Simulation summary

r2SCAN+rVV10 predicts that Si(111), with one H on each top Si atom, after replacing 5.2 H per nm² by Cl (1.15 nm² cell) (remark: from a provisional projection) has a ⟨ICOHP⟩ of Cl–Si bonds, added Cl bound to 1 Si of -6.99 eV and a mean Cl-Si bond order (ICOBI) for added Cl bonded to 1 Si of 0.89.
r2SCAN+rVV10 predicts that Cl-exchanged α-cristobalite SiO₂(101) (initially 4.9 single silanols per nm², 3.7 OH per nm² replaced by Cl) (1.63 nm² surface cell) (remark: from a provisional projection) has a ⟨ICOHP⟩ of Cl–Si bonds, added Cl bound to 1 Si of -8.18 eV and a mean Cl-Si bond order (ICOBI) for added Cl bonded to 1 Si of 0.90.